| Crystal | Symmetry | Case | Functional | Remark | Result | expt. |
|---|---|---|---|---|---|---|
| ordered Ta0.75Nb0.25S2 | No. 25 | neutral Ta vacancy (site 3 of 3), 24-atom simulation cell, with respect to the elemental phases | MACE-MPA-0 (machine-learned potential) | doubtful: it includes the strain energy of another functional's geometry | formation enthalpy 5.2 eV | - |
| Ba2SrSi6 | No. 164 | - | PET-OMat-S (machine-learned potential) | - | cell volume per atom 25 Å³ per atom | - |
| niobium(IV) carbide | No. 216 | Al on the Nb site, on 1 of 16 sublattice sites | DFT-PBE | - | substitution energy 0.8 eV | - |
| IrCu | No. 166 | neutral interstitial B atom, 32-atom simulation cell, Cu-rich chemical potentials | DFT-r2SCAN | - | formation enthalpy 0.0 eV | - |
| zinc-blende aluminium arsenide | No. 216 | - | PBEsol+D3(BJ) | - | highest Γ-point phonon frequency of the simulation cell 395.1 cm⁻¹ | - |
| wurtzite cadmium monoxide (11-20) surface | - | slab thickness = 5.5 Å | HSE03 | - | computed E_gap 1.8 eV | bulk CdO (Fm-3m): optical gap 2.3 eV (direct) |
| HfSnGeSi3N8 | Pm | - | MACE-MPA-0 (machine-learned potential) | - | cell volume per atom 13 Å³ per atom | - |
| ordered Hf0.5Ti0.5Si2 (010) surface | No. 38 | slab thickness = 3.6 Å | DFT-PBE | - | γ_surf 1.9 J/m² | - |